{"formula": "monoclinic hafnia", "sg": "P2₁/c", "case": "W–vacancy defect pair (W_Hf–Vac_O), charge +1, spin 1/2, on the O site with 4 Hf at a mean 2.20 Å, about C1 symmetry, nucleus: O with 1 W at 1.94 Å and 2 Hf at 2.13 to 2.16 Å, 1.94 Å from the atom with the most spin", "xc": "hybrid DFT (HSE06)", "remark": "the sign means little, as η is near 1", "¹⁷O NQCC [MHz]": 2.46, "η": 0.90}
{"formula": "silanol-terminated SiO₂(101) in the α-cristobalite structure, αOH = 4.9 OH/nm² (single silanols only)", "case": "reaction O-Ge(OEt)3* + Sb(SiMe3)3 → O-Ge(OEt)2(Sb(SiMe3)2)* + SiMe3(OEt) (ligand swap with a co-reactant; following O-H* + Ge(OEt)4 → O-Ge(OEt)3* + EtOH; the grafted Ge is bonded to one O of the surface), slab model with a 1.63 nm² lateral cell", "xc": "RPBE//r2SCAN+rVV10", "remark": "not checked against measurements", "Ea (relative to the adsorbed state) [eV]": 1.27, "energy of the transition state above the separated reactants [eV]": 2.08, "Ea,rev (from adsorbed products) [eV]": 2.48, "energetic span of the reaction path, desorption included (largest rise from any state to a later one) [eV]": 2.08}